DFT results

formula & space group & method & result & observed \\
\hline
Sn$_{3}$TlAuNa$_{4}$ & Cc & PBE & density 5.23 g/cm³; cohesive energy 2.34 eV/atom & - \\
FeBaO$_{2}$F & P4/mmm & r2SCAN & density 6.15 g/cm³; energy above competing phases 127 meV/atom; cohesive energy 5.29 eV/atom & - \\
HgAg$_{2}$O$_{2}$ & C2/m & r2SCAN+rVV10 & density 8.72 g/cm³; energy above competing phases 90 meV/atom; cohesive energy 2.76 eV/atom & - \\
ScNi2Ge3 & I4/mmm & r2SCAN & density 6.80 g/cm³; energy above competing phases 31 meV/atom; cohesive energy 4.66 eV/atom; states at Fermi level 0.47 per eV per atom & - \\
CsH$_{4}$BO$_{4}$ & C2 & r2SCAN+rVV10 & density 3.09 g/cm³; energy above competing phases 40 meV/atom; cohesive energy 4.42 eV/atom & - \\
SrVHO2 & P4/mmm & r2SCAN & density 5.04 g/cm³; energy above competing phases -67 meV/atom; cohesive energy 5.18 eV/atom & - \\
rubidium chromate & C2/m & r2SCAN & density 3.64 g/cm³; energy above competing phases 19 meV/atom; cohesive energy 4.46 eV/atom & Rb2CrO4 (Pnma): density = 3.52 g/cm³ \\
GaNaCs$_{2}$F$_{6}$ & Fm$\bar{3}$m & r2SCAN & density 4.81 g/cm³; energy above competing phases 7 meV/atom; cohesive energy 4.12 eV/atom & - \\
SOBr2 & P21/c & r2SCAN+D4 & density 3.22 g/cm³; energy above competing phases 7 meV/atom & - \\
lithium tetrahydroborate & P6$_{3}$mc & r2SCAN & density 0.74 g/cm³; energy above competing phases 48 meV/atom; cohesive energy 3.18 eV/atom & LiBH4 (Pnma): density = 0.666 g/cm³ \\
AlKC & P4/nmm & r2SCAN & density 1.85 g/cm³; energy above competing phases 235 meV/atom; cohesive energy 3.92 eV/atom; states at Fermi level 0.40 per eV per atom & - \\
mercury oxide & P4$_{2}$/ncm & r2SCAN+rVV10 & density 10.06 g/cm³; energy above competing phases 50 meV/atom; cohesive energy 2.19 eV/atom & HgO (Pnma): cohesive energy = 401.32 kJ/mol, or 2.0797 eV per atom (enthalpy of atomisation at 298.15 K); HgO (montroydite, orthorhombic, Pnma): density = 11.22 g/cm³ \\